First-principles data

baddeleyite-type HfO$_2$, C on the Hf site, neutral, C relaxed off the site, like an interstitial beside a vacancy; HSE06; interatomic distance between C and the closest of the hafnium atoms neighboring it or its unrelaxed position: 2.56 Å; C–Hf stretching force constant for the nearest Hf among the neighbors of C and of its initial site: 8.4 eV/Å²; 5th shortest C···O contact distance among O atoms adjacent to C or to its initial position: 3.10 Å; C–O bond-stretching force constant (5th closest O atom among the neighbours of C and of its original site): -1.0 eV/Å²; 6th shortest C···O contact distance among O atoms adjacent to C or to its initial position: 3.25 Å; C–O bond-stretching force constant (6th closest O atom among the neighbours of C and of its original site): -1.0 eV/Å²